Calculated properties

[DFT (PBEsol)] GeSiN2O (P21, No. 4): shortest distance between two atoms = 1.635 Å
[DFT (PBE)] WMo4 (C2/m): shortest distance between two atoms = 2.735 Å
[DFT (PBEsol)] Cs2O6BrCl (Cm, No. 8): shortest distance between two atoms = 1.501 Å
[DFT (PBE)] Mo3Ge2Si4 (C2/m, No. 12): shortest distance between two atoms = 2.582 Å
[DFT-LDA] Ta2O5 (C2/m): shortest distance between two atoms = 1.894 Å
[DFT (PBEsol)] Nb2WMo2 (C2/m): shortest distance between two atoms = 2.687 Å
[DFT (PBE)] Hf2S3O (P21, No. 4): shortest distance between two atoms = 2.102 Å
[DFT (PBEsol)] AgMo (P21/m, No. 11): shortest distance between two atoms = 2.566 Å
[DFT (PBE)] Mn2SiGe (P21, No. 4): shortest distance between two atoms = 2.297 Å
[DFT (PBEsol)] Si2CGe (Cm, No. 8): shortest distance between two atoms = 1.898 Å
[DFT-LDA] Ni2GeSi (P21, No. 4): shortest distance between two atoms = 2.321 Å
[DFT (PBE)] Pd2Ni3 (C2/m): shortest distance between two atoms = 2.523 Å
[DFT (PBEsol)] Ge2Sb2Te5 (GST) (Cm, No. 8): shortest distance between two atoms = 2.740 Å
[DFT-LDA] Zr2O2STe (P21, No. 4): shortest distance between two atoms = 2.080 Å
[DFT (PBEsol)] GeTi2O6 (C2, No. 5): shortest distance between two atoms = 1.749 Å
[DFT (PBEsol)] Hf3S4 (C2/m): shortest distance between two atoms = 2.511 Å